DFT results

formula; case; theory; result
monoclinic P21/c ZrO₂ with 6.25% cation-site In doping and 1.56% of O sites vacant for charge compensation; on a (001) polar-phase template at 0% epitaxial strain, in its own energetically favored orientation, one Zr₃₀In₂O₆₃ quasirandom configuration; r2SCAN+rVV10; mean Bader charge of In 2.00 e
indium-doped o-HfO₂ (Pbcn), dopant content 6.25% of cation sites, compensating oxygen-vacancy content 1.56% of oxygen sites; on a (001) polar-phase template at -2% epitaxial strain, in its own energetically favored orientation, one Hf₃₀In₂O₆₃ quasirandom configuration; r2SCAN+rVV10; "mean Bader charge of In 1.99 e; mean Bader charge of Hf 2.73 e; mean Bader charge of O -1.36 e"